First-principles data

With DFT-r2SCAN, we obtain for tetragonal Hf6Ga2Si (P4/mmm, No. 123) a reflectance at 589 nm of 55.68 %, a refractive index at 589 nm of 3.861, an extinction coefficient at 589 nm of 3.349, a refractive index at 193 nm of 1.474 and an extinction coefficient at 193 nm of 2.263.
Calculations on alpha-TiAu (-1.5% biaxial strain in the (110) plane) with TM yield a reflectance at 589 nm of 56.67 %, a refractive index at 589 nm of 3.788, an extinction coefficient at 589 nm of 3.470, a refractive index at 193 nm of 1.172 and an extinction coefficient at 193 nm of 2.334.
With TM, we obtain for CrRh2Pb (I4/mmm) (+2% biaxial strain in the (001) plane) a reflectance at 589 nm of 62.72 %, a refractive index at 589 nm of 3.350, an extinction coefficient at 589 nm of 4.126, a refractive index at 193 nm of 1.665 and an extinction coefficient at 193 nm of 2.053.
With DFT-PBEsol, we obtain for tetragonal Ag2CuSiO4 (I-4, No. 82) a reflectance at 589 nm of 9.564 %, a refractive index at 589 nm of 1.691, an extinction coefficient at 589 nm of 0.487, a refractive index at 193 nm of 2.184 and an extinction coefficient at 193 nm of 0.819.
Calculations on tetragonal cadmium orthogermanate (I4/mmm, No. 139) (on the lattice of Pb2GeO4) with BEEF-vdW yield a reflectance at 589 nm of 21.55 %, a refractive index at 589 nm of 2.504, an extinction coefficient at 589 nm of 0.700, a refractive index at 193 nm of 1.923 and an extinction coefficient at 193 nm of 1.094.
Calculations on monoclinic SnSi6C3Ge4 (Cm, No. 8) (+0.75% uniaxial strain along [100]) with DFT-PBEsol yield a reflectance at 589 nm of 54.71 %, a refractive index at 589 nm of 4.441, an extinction coefficient at 589 nm of 3.101, a refractive index at 193 nm of 1.353 and an extinction coefficient at 193 nm of 2.408.
Calculations on monoclinic Sr2MgCl6 (C2/m, No. 12) with HSE06+BSE yield a reflectance at 589 nm of 9.234 % and a refractive index at 589 nm of 1.873.
Calculations on rhombohedral MgLa2CrO6 (R-3, No. 148) (+1.6% biaxial strain in the (0001) plane) with DFT-PBEsol yield a reflectance at 589 nm of 19.07 %, a refractive index at 589 nm of 2.538, an extinction coefficient at 589 nm of 0.166, a refractive index at 193 nm of 2.160 and an extinction coefficient at 193 nm of 1.108.
With DFT-r2SCAN, we obtain for orthorhombic ordered Nb2Al0.5Ga0.5 (Cmmm, No. 65) a reflectance at 589 nm of 53.53 %, a refractive index at 589 nm of 3.752, an extinction coefficient at 589 nm of 3.117, a refractive index at 193 nm of 1.482 and an extinction coefficient at 193 nm of 2.568.
Calculations on 8H-silicon carbide (P63mc, No. 186) (+5.4% shear strain between [11-20] and [1-100]) with G0W0+BSE yield a reflectance at 589 nm of 21.19 % and a refractive index at 589 nm of 2.706. As measured, unstrained SiC (6H, P63mc) has a refractive index of 2.7.
With DFT-PBEsol, we obtain for orthorhombic vanadium disilicide (Pnma, No. 62) a reflectance at 589 nm of 46.05 %, a refractive index at 589 nm of 4.471, an extinction coefficient at 589 nm of 1.793, a refractive index at 193 nm of 1.669 and an extinction coefficient at 193 nm of 3.805. As measured, VSi2 (P6222) has a refractive index of 3.849.
Calculations on orthorhombic Y3GaO6 (Cmc21, No. 36) (at 10 GPa) with HSE06+BSE yield a reflectance at 589 nm of 11.93 % and a refractive index at 589 nm of 2.055.
Calculations on tetragonal Mo2Al3 (I4/mmm, No. 139) (at 6 GPa) with DFT-r2SCAN yield a reflectance at 589 nm of 53.59 %, a refractive index at 589 nm of 3.520, an extinction coefficient at 589 nm of 3.148, a refractive index at 193 nm of 2.253 and an extinction coefficient at 193 nm of 2.708.
With DFT-r2SCAN, we obtain for Ca2IrGaO6 (C2/m) a reflectance at 589 nm of 25.54 %, a refractive index at 589 nm of 2.422, an extinction coefficient at 589 nm of 1.141, a refractive index at 193 nm of 1.982 and an extinction coefficient at 193 nm of 1.004.
With vdW-DF2, we obtain for trigonal InAl2N2As (P3m1, No. 156) (on the lattice of GaAl2N2As) (remark: doubtful) a reflectance at 589 nm of 39.85 % and a refractive index at 589 nm of 1.942.
Calculations on hexagonal ZrPoTe (P63mc, No. 186) with rev-vdW-DF2 yield a reflectance at 589 nm of 31.83 %, a refractive index at 589 nm of 2.760, an extinction coefficient at 589 nm of 1.434, a refractive index at 193 nm of 1.678 and an extinction coefficient at 193 nm of 1.709.